First-principles data

Within DFT (r2SCAN), YWN3 [Pm] is found to have an effective hole mass along a direction 10° from the a axis of 0.42 m₀, an effective hole mass parallel to b of 0.48 m₀ and an effective mass of holes at 10° to the ab-plane normal of 2.4 m₀.

Within DFT (r2SCAN), triple perovskite NaBa3Ir2O9 [No. 194] is found to have a mean Bader basin volume V_Bader of Na of 6.9 Å^3, a mean Bader basin volume V_Bader of Ba of 23.1 Å^3, a mean Bader basin volume V_Bader of Ir of 10.6 Å^3 and a mean Bader basin volume V_Bader of O of 13.3 Å^3.

praseodymium formate [No. 160] was studied in hybrid DFT (HSE06) (remark: 4f levels left out), where its theoretical minimum vertical gap between the valence and conduction bands equals 6.08 eV.

Within DFT (r2SCAN), SrPdAl9 [No. 194] is found to have a DOS at EF of 0.28 per eV per atom.